step from cyclo[C(CH₂CH₃)(O)CCCHCH]* and O* (initial state) to cyclo[C(CH₂CH₃)(O)CCCCH]* and OH* (final state) on the Ru(101̄5) facet
functional: harmonic transition-state theory on r²SCAN+rVV10//rev-vdW-DF2
remark: the same calculation in rev-vdW-DF2 missed its lab check on barriers
log10 of the forward rate constant in s⁻¹ at 200 °C, per site at unit coverages: -5.2
log10 of the forward rate constant in s⁻¹ at 300 °C, per site at unit coverages: -1.9
log10 of the forward rate constant in s⁻¹ at 400 °C, per site at unit coverages: 0.4
log10(k_rev/s⁻¹) at 300 °C, per site at unit coverages: 1.0

O loss from MoO(acac)* to give Mo(acac)* and O* on Mo(321), acac: acetylacetonate
functional: harmonic transition-state theory on RPBE//rev-vdW-DF2
remark: the barrier may be far too high, as the path may not begin at the reactant's lowest pose
log10 of the rate constant of the forward reaction in s⁻¹ at 200 °C: 1.0
log10 of the rate constant of the forward reaction in s⁻¹ at 300 °C: 3.0
log10 of the rate constant of the forward reaction in s⁻¹ at 400 °C: 4.5
log10(k_rev/s⁻¹) at 300 °C, per site at unit coverages: 6.3

reaction Ir(MeCp)(chd)* → Ir(cyclo[C(CH2)CHCHCHCH])(chd)* + H* on Ir(111) precovered with 5.0 O per nm², 1.61 nm² cell, chd: 1,3-cyclohexadiene
functional: harmonic transition-state theory on rev-vdW-DF2
remark: this method missed its lab check on clean surfaces' barriers; may be too fast, as any rise to the separated fragments isn't counted
log10 of the rate constant of the forward reaction in s⁻¹ at 200 °C: 5.4
log10 of the rate constant of the forward reaction in s⁻¹ at 300 °C: 6.7
log10 of the rate constant of the forward reaction in s⁻¹ at 400 °C: 7.7

elementary step *SiClF → *SiCl + *F on the Si/Ti-terminated (131) facet of TiSi₂ (C54 structure, a < b < c)
functional: harmonic transition-state theory on rev-vdW-DF2
remark: this method missed its lab check on barriers
log10 of the rate constant of the forward reaction in s⁻¹ at 200 °C: 11.2
log10 of the rate constant of the forward reaction in s⁻¹ at 300 °C: 11.5
log10 of the rate constant of the forward reaction in s⁻¹ at 400 °C: 11.7
log10(k_rev/s⁻¹) at 300 °C, per site at unit coverages: 8.4

B–O bond scission of BO* to B* + O* over the Al/Rh termination of RhAl(110)
functional: harmonic transition-state theory on r²SCAN+rVV10//rev-vdW-DF2
remark: the same calculation in rev-vdW-DF2 missed its lab check on barriers
log10 of the rate constant of the forward reaction in s⁻¹ at 200 °C: -8.1
log10 of the rate constant of the forward reaction in s⁻¹ at 300 °C: -4.7
log10 of the rate constant of the forward reaction in s⁻¹ at 400 °C: -2.3
log10(k_rev/s⁻¹) at 300 °C, per site at unit coverages: 4.6

the reaction SiHBr* → SiBr* + H* on Si-terminated hexagonal MoSi2(10-11)
functional: harmonic transition-state theory on optB88-vdW//rev-vdW-DF2
remark: the same calculation in rev-vdW-DF2 missed its lab check on barriers
log10 of the rate constant of the forward reaction in s⁻¹ at 200 °C: 11.7
log10 of the rate constant of the forward reaction in s⁻¹ at 300 °C: 12.0
log10 of the rate constant of the forward reaction in s⁻¹ at 400 °C: 12.2
log10(k_rev/s⁻¹) at 300 °C, per site at unit coverages: 8.5

the reaction Si2H6* → 2 SiH3* on Rh(111) precovered with 4.0 Cl per nm², 1.01 nm² cell
functional: harmonic transition-state theory on rev-vdW-DF2
remark: this method missed its lab check on clean surfaces' barriers; it may split as it lands; the path may rise further; only an estimate, as no saddle converged; further bonds break past the saddle
log10 of the rate constant of the forward reaction in s⁻¹ at 200 °C: 11.5
log10 of the rate constant of the forward reaction in s⁻¹ at 300 °C: 11.6
log10 of the rate constant of the forward reaction in s⁻¹ at 400 °C: 11.6

formation of Ta(HCl)N* from Ta(NH)Cl* on the N-terminated (101̄1) facet of ε-phase TaN
functional: harmonic transition-state theory on rev-vdW-DF2
remark: this method missed its lab check on barriers; only an estimate, as no saddle converged
log10 of the rate constant of the forward reaction in s⁻¹ at 200 °C: -13.7
log10 of the rate constant of the forward reaction in s⁻¹ at 300 °C: -8.9
log10 of the rate constant of the forward reaction in s⁻¹ at 400 °C: -5.6
log10 kr (s⁻¹) for the reverse reaction at 300 °C: 10.6